Ga2SSi (space group I-42d, tetragonal) by hybrid DFT (HSE06) → lowest q = 0 optical phonon frequency ν_opt (minus sign if imaginary) 84.55 1/cm